Computed values

transition-state theory on HSE06-D3(BJ)//r2SCAN+rVV10 run on amorphous HfO2 with 6.7 OH/nm², tetrakis(ethylmethylamido)hafnium adsorbed, lateral cell area 1.19 nm², under 10 Pa of gas (remark: not checked against measurements; crowded by its periodic images; includes a rearrangement of the surface; one patch of a glass that a learned potential made) finished: log10 θ_mol,eq (fractional, non-reactive) at 250 °C = 0.0
optB88-vdW//r2SCAN+rVV10 run on low-cristobalite SiO2(101) carrying 4.9 surface-bound NH2 species per nm², reaction N-H* + HfCp(NMe2)3 → N-Hf(C5H5)(NMe2)2* + HNMe2 (HfCp(NMe2)3 = (cyclopentadienyl)tris(dimethylamido)hafnium), slab cell with a surface area of 1.63 nm² (remark: r2SCAN+rVV10 missed its lab check on barriers; the slab has a lower form; the surface is metastable, as it has a lower form) finished: activation energy Ea referenced to the adsorbed state = 0.62 eV, ETS relative to the separated reactants = -0.47 eV